ordered In0.25Ga0.5Al0.25Sb(11-20) surface in R3m, 11.0 Å thin film; r²SCAN; surface energy per unit area 0.52 J m-2
Pt2ThSi2(100) surface in P4/nmm, 4.3 Å thin film; r2SCAN+SOC (remark: doubtful: it includes the strain energy of another functional's geometry); surface energy per unit area 1.55 J m-2